DFT results

## Mg2Au4Sn (C2/m), Ag substituting for Au (next to 8 Au and 6 Mg), 1 in 24
MS0 results
remark: doubtful: it includes the strain energy of another functional's geometry
ΔE_sub: 0.15 eV